Simulation summary

compound & space group & case & theory & remark & result \\
\hline
3C-SiC & - & Mn substituting for Si (Mn_{Si}) & r²SCAN & - & Bader charge of the Mn atom (defect charge +1) 1.28 e; Bader charge of the Mn atom (defect charge 0) 1.28 e; Bader charge of the Mn atom (defect charge -1) 1.23 e \\
MoCl5 adsorbate on a dried a-SiO2 slab with strained, exposed Si and 1.4 free OH groups/nm² & - & coverage 0.69 per nm², reacted: split into MoCl4 (on O) and Cl (on Si), 1 Mo-Cl bond opened & rev-vdW-DF2//r2SCAN+rVV10 & the same calculation in r2SCAN+rVV10 missed its lab check; one small patch, and a learned potential made the glass; the surface is metastable, as it has a lower form; other products may be lower & reactive adsorption energy from the gas (negative if exothermic) -2.72 eV \\
unsupported 4-cation-layer (001) slab cleaved from ferroelectric o-HfO2 (Pca21) & - & polar axis c, with 2 H2O taken up on each face per 26 Å² cell & LDA on r2SCAN+rVV10 geometries & not checked against measurements & energy of the crystal that it was cut from relative to the bulk monoclinic (P21/c) phase 48.6 meV per cation \\
gas-phase dissociative ionization e⁻ + GeMe3(iPr) → GeMe2(iPr) + CH3⁺ + 2 e⁻ & - & - & ωB97M-V//ωB97X-D3(BJ) & not checked against measurements & thermochemical threshold energy at 0 K 13.18 eV \\
amorphous InGaZnO4 quenched at 270 K/ps & - & In atom (neighbours O at 2.03, 2.05, 2.21, 2.25 and 2.31 Å; nearest metal Ga at 2.88 Å; 2.4 Å from the defect) at an O vacancy (charge +2; the missing O was bonded to 2 In and 2 Zn; nearest metals In at 2.2 Å, In at 2.4 Å, Zn at 2.7 Å, Zn at 2.9 Å and Zn at 3.1 Å) & r2SCAN ΔSCF & not checked against measurements; a learned potential made the glass; without the cell's charged background, about 0.2 eV higher per unit of positive charge & core-level In 3d binding-energy shift (relative to its element's mean in the defect-free film) 0.59 eV \\
cubic Si & Fd-3m & H interstitial at the 90° Shockley partial dislocation, Burgers vector 1/6⟨112⟩, line along ⟨110⟩, glide plane (111), core structure: glide set, with the double-period reconstruction, one defect per 15.4 Å of line & r²SCAN & not checked against measurements & transition level above the bulk valence band (+1/0, at the core) 0.39 eV; transition level above the bulk valence band (+1/-1, in the bulk) 0.56 eV \\
the gas-phase dissociation AlCl2(NH3) → AlCl(NH3) + Cl & - & - & PBE0-D3(BJ)//ωB97X-D3(BJ) & not checked against measurements & bond dissociation energy at 0 K 3.80 eV \\
gas-phase reaction AgCl(NCMe) → AgCl + MeCN & - & NCMe: acetonitrile & a collision-limit estimate on CCSD(T)//PBE0-D3(BJ) & not checked against measurements & log10 of an upper bound on the high-pressure rate constant in s⁻¹ (200 °C) 4.3; log10 of an upper bound on the high-pressure rate constant in s⁻¹ (300 °C) 6.6; log10 of an upper bound on the high-pressure rate constant in s⁻¹ (400 °C) 8.2 \\
the gas-phase reaction Ru(iPr-amd)2 + H2O → Ru(OH)(iPr-amd) + HiPr-amd & - & iPr-amd: N,N'-diisopropylacetamidinato & PBE0-D3(BJ) & - & magnitude of the transition state's imaginary frequency 446 cm-1; O-H distance in the transition state (breaking bond) 1.126 Å; Ru-N distance in the transition state (breaking bond) 2.834 Å; N-H distance in the transition state (forming bond) 1.379 Å; Ru-O distance in the transition state (forming bond) 2.137 Å \\
gaseous Pt(acac)2 & - & name: bis(acetylacetonato)platinum & ωB97M-V//ωB97X-D3(BJ) & not checked against measurements & vertical ionization energy 7.69 eV; adiabatic ionization energy 7.47 eV; adiabatic electron affinity 0.02 eV; anion vertical detachment energy 0.25 eV \\
H-covered 2×2 GaN(0001) with adsorbed N adatoms & - & reaction GeH4(g) + H* → GeH3* + H2(g) (exchange with a surface group; the molecule's H atom bonds to the surface group's H atom, and the rest of the molecule stays on the surface) at a surface N adatom, 1.05 nm² cell & transition-state theory on r2SCAN+rVV10 & not checked against measurements & log10 of the rate of crossing the barrier in s⁻¹ (from the gas at 1 Torr, per free site, 700 °C) -5.0; log10 of the rate of crossing the barrier in s⁻¹ (from the gas at 1 Torr, per free site, 900 °C) -3.6; log10 of the rate of crossing the barrier in s⁻¹ (from the gas at 1 Torr, per free site, 1100 °C) -2.5; log10 of the rate constant of crossing the barrier in s⁻¹ (from the adsorbed state, 700 °C) 2.2 \\
Cu & Fm-3m & free-standing 1.99 nm diameter [110] nanowire, 69 atoms per repeat & r²SCAN & - & mean change in bond length on relaxing from the ideal cut -0.4 %; largest distance between nuclei across the wire 19.9 Å \\
gas-phase dissociation Se(SiMe3)Cl⁻ → Se(SiMe3) + Cl⁻ & - & - & ωB97M-V//ωB97X-D3(BJ) & not checked against measurements & dissociation energy at 0 K 0.80 eV \\
Rh(C2H4)* ⟶ Rh* + C2H4* dissociation on the mixed Al/Rh-terminated (110) facet of RhAl & - & - & r2SCAN+rVV10//rev-vdW-DF2 & the same calculation in rev-vdW-DF2 missed its lab check & activation barrier from the adsorbed reactant 0.64 eV \\
amorphous Si3N4 with surface densities of 4.3 NH2 and 4.3 NH per nm² & - & reaction N-H* + Ru(EtCp)2 → N-Ru(EtCp)* + EtCpH (Ru(EtCp)2 = bis(ethylcyclopentadienyl)ruthenium) at a full inhibitor layer of acetic acid (bound by AcOH + NH2* → C2H3O2* + NH3; 4.3 per nm²), less one molecule per cell,, 1.16 nm² cell & r2SCAN+rVV10 & not checked against measurements; its edge-sharing tetrahedra may be unusually reactive; one patch of a glass that a learned potential made; the separated products may be too high; the slab has a lower form & reaction energy (from the separated reactants to the separated products) 2.63 eV \\
amorphous phase of In-Ga-Zn-O with 1:2:1 cation stoichiometry & - & O atom (bonded to 2 In and 1 Ga; 3.62 Å from the defect) at an O vacancy holding one H (charge +1; as H on metal; the missing O was bonded to 2 In and 1 Ga; nearest metals In at 2.0 Å, In at 2.1 Å, Ga at 3.0 Å, In at 3.3 Å and Zn at 3.3 Å) & HSE06 on r2SCAN geometries & such values missed their lab check; a learned potential made the glass & quadrupole coupling C_Q of ¹⁷O 5.13 MHz \\